First-principles data

Compound  Symmetry  Theory  Remark  Result
Cu3 La1 O12 Ti4  Im$\bar{3}$, No. 204  r²SCAN+U  the magnetic order is undecided  maximum atomic magnetic moment μ$_{max}$ 0.51 μB; μ_0M_s 0.11 T; magnitude of the spin polarisation P at the Fermi energy 100 %; energy of the lowest non-ferromagnetic order relative to the ferromagnetic state 2 meV per magnetic atom
Ca2Ni17  R-3m  r²SCAN  -  maximum atomic magnetic moment μ$_{max}$ 0.74 μB; μ_0M_s 0.51 T; magnitude of the spin polarisation P at the Fermi energy 67 %; energy of the lowest non-ferromagnetic order relative to the ferromagnetic state 48 meV per magnetic atom
Fe6 H1 Mn2 N9  R3m, No. 160  r²SCAN  -  maximum atomic magnetic moment μ$_{max}$ 3.15 μB; μ_0M_s 0.00 T; magnitude of the spin polarisation P at the Fermi energy 0.00 %
2H-vanadium(IV) sulfide  P6$_3$/mmc, No. 194  r²SCAN  -  maximum atomic magnetic moment μ$_{max}$ 0.93 μB; μ_0M_s 0.00 T; energy of the lowest non-ferromagnetic order relative to the ferromagnetic state -1 meV per magnetic atom